Simulation summary

| Formula | Case | Method | Remark | Result |
|---|---|---|---|---|
| amorphous InGaZnO4 of low density (5.53 g/cm³) | Ga atom (bonded to 4 O; 3.67 Å from the defect) at an O vacancy (charge 0; the missing O was bonded to 1 In, 2 Ga and 1 Zn; nearest metals Zn at 1.5 Å, Ga at 1.7 Å, Ga at 2.3 Å, In at 2.4 Å and Ga at 3.7 Å) | r2SCAN | such values missed their lab check; a learned potential made the glass | ⁷¹Ga quadrupole coupling constant (C_Q) -19.1 MHz; asymmetry parameter of the nuclear quadrupole interaction 0.87 |
| amorphous Ga2O3 (a-Ga2O3) | Ga atom (bonded to 4 O at 1.81 to 1.87 Å) (the lower in coupling of 2 such), pristine, quenched model 1 | r²SCAN with semicore states | such values missed their lab check; a learned potential made the glass | ⁷¹Ga quadrupole coupling constant (C_Q) -18.9 MHz |
| amorphous In-Ga-Zn oxide (In:Ga:Zn = 1:3:2) | Ga atom (bonded to 5 O; 3.33 Å from the defect) at interstitial H (charge -1; as H on metal; nearest metals Ga at 1.6 Å, Zn at 1.8 Å, Ga at 3.0 Å, Ga at 3.3 Å and Zn at 3.4 Å) | HSE06 on r²SCAN geometries | such values missed their lab check; a learned potential made the glass; usually not the lowest form at this charge | ⁷¹Ga quadrupole coupling constant (C_Q) -13.6 MHz |